Simulation summary

crystal; system; method; remark; reacting H-O distance at the transition state (shorter of two) [Å]; longer of the two H-O distances involved in the reaction at the transition state [Å]; minimum reacting Cu-O separation at the transition state among 3 [Å]; longest reacting Cu–O distance at the TS (of 3) [Å]
a-SiO2 with a surface OH coverage of 4.1 per nm²; "reaction O-H* + Cu(hfac)2 → O-Cu(hfac)* + Hhfac (Cu(hfac)2 = bis(hexafluoroacetylacetonato)copper) at a full inhibitor layer of (dimethylamino)trimethylsilane (bound by SiMe3(NMe2) + H* → SiC3H9* + C2H7N; 2.8 per nm²), lateral cell area: 1.45 nm²"; r2SCAN+rVV10; "one patch of a glass that a learned potential made; the slab has a lower form"; 1.17; 1.26; 1.94; 3.19